DFT results

We ran optB88-vdW on trigonal HfSnS4 [P-3m1] (+1.6% biaxial strain in the (0001) plane) and found that its lowest optical-branch frequency at the BZ center (negative for an imaginary mode) is 19.22 cm^-1.

When rhombohedral Ti2Si3C5 [R3m] is calculated with r²SCAN, the hole eff. mass (directional harmonic avg.) is 0.600 m0.

We ran DFT-LDA on monoclinic Ga2PAs [Pm] (+1.2% biaxial strain in the (010) plane) and found that its largest P–ligand distance in the first coordination shell is 2.394 Å and its ε⊥ (normal to the (010) plane) is -0.627 %.

We ran GGA-PBEsol on monoclinic TiW2NbO8 [P2/m] (+3% biaxial strain in the (010) plane) and found that its largest Ti–ligand distance in the first coordination shell is 2.078 Å and its ε⊥ (normal to the (010) plane) is -2.188 %.

We ran GGA-PBE on HfSn3O8 [C2/m] (+2.4% biaxial strain in the (001) plane, other dimensions held) and found that its me* is 0.25 m0.

When trigonal Sc5Al3N8 [P3m1] is calculated with GGA-PBE, the crystal density is 3.326 g/cm³, the mean nearest-neighbor separation is 1.986 Å, the unit cell dimension a is 3.404 Å, the cell length c is 20.78 Å and the ⟨d⟩ from the Sc site to its 4 NNs is 2.078 Å.

When tetragonal Fe4PtNi3 [P4/mmm] is calculated with GGA-PBEsol, the unit cell dimension a is 3.569 Å, the cell length c is 7.199 Å, the crystal density is 10.77 g/cm³ and the mean nearest-neighbor separation is 2.493 Å.

When Ti2PtNiGe2 [P-4m2] is calculated with r²SCAN, the me* is 0.94 m0.

When InNaO [P4/mmm] is calculated with r²SCAN, the near-Fermi-level density of states (DOS, window half-width ≈ 0.2 eV) is 0.197 states/eV per atom and the average electron speed at the Fermi level is 6.632 10⁵ m/s.

We ran HSE06@PBE on orthorhombic In2ClI [Amm2] (-1.5% uniaxial strain along [010]) and found that its calculated energy band gap is 1.47 eV.

We ran SevenNet-l3i5 (machine-learned potential) on Zn4Te3Se [Pm-3m] and found that its enthalpy of formation is -0.23 eV/atom.

When FeNiO2 [C2/m] (-2.25% uniaxial strain along [010], other dimensions held) is calculated with GGA-PBEsol, the calculated energy band gap is 0.00 eV.

When tetragonal Cu2CdZnO4 [P4/mmm] is calculated with AM05, the lowest optical-branch frequency at the BZ center (negative for an imaginary mode) is 91.91 cm^-1.

When cubic MoZn3 [Pm-3m] is calculated with r²SCAN, the Poisson's ratio (Hill) is 0.259, the longitudinal sound velocity vl (polycrystalline) is 5.594 km/s, the polycrystalline transverse sound velocity is 3.188 km/s and the θD^el is 437.8 K.

We ran SevenNet-0 (machine-learned potential) on rhombohedral Mg6Sb3As [R-3m] and found that its mean atomic volume is 27.7 Å³ per atom.

When HfSiO4 [Ima2] (-0.5% uniaxial strain along [100]) is calculated with GGA-PBE (remark: doubtful), the hole eff. mass (directional harmonic avg.) is 2.132 m0.

We ran r²SCAN on rhombohedral In2Cr2O7 [R-3m] and found that its max. atomic spin moment ms is 2.830 μB.

When tetragonal NiGaZn2 [P4/mmm] is calculated with revTPSS, the calculated energy band gap is 0.00 eV.

When GaSn2N [P63/mmc] is calculated with GGA-PBE, the mean atomic volume is 19.7 Å³ per atom.

We ran GGA-PBEsol on rhombohedral MgZnGe2O6 [R3] and found that its hole eff. mass (directional harmonic avg.) is 2.224 m0.

We ran PET-MAD-S 1.6 (machine-learned potential) on monoclinic NbVWS8 [Cm] and found that its mean atomic volume is 28.5 Å³ per atom.

When Zn2SeTe [P3m1] is calculated with GGA-PBEsol, the hole eff. mass (directional harmonic avg.) is 0.178 m0.

We ran MACE-MPA-0 (machine-learned potential) on monoclinic Al3P2As [Cm] (remark: without LO-TO splitting) and found that its highest Γ-point phonon frequency is 419 cm^-1.

We ran PET-MAD-S 1.6 (machine-learned potential) on tetragonal Zr4CoAu [I422] (+2.4% shear strain between [100] and [001]) and found that its elastic strain energy is 1.301 meV atom⁻¹ and its τ_shear is 0.886 GPa.